Simulation summary

| Formula | System | Functional | Remark | ⁶⁷Zn quadrupolar coupling constant C_Q [MHz] |
|---|---|---|---|---|
| amorphous InGaZnO4 (cooled at 3 K/ps) | Zn atom (bonded to 4 O; 3.22 Å from the defect) at interstitial H (charge -1; as H on metal; nearest metals Ga at 1.6 Å, In at 2.1 Å, Zn at 2.6 Å, Zn at 3.2 Å and Zn at 3.3 Å) | LAK on r2SCAN geometries | such values missed their lab check; a learned potential made the glass; usually not the lowest form at this charge; includes a lasting rearrangement of the glass; the sign means little, as η is near 1 | 17.8 |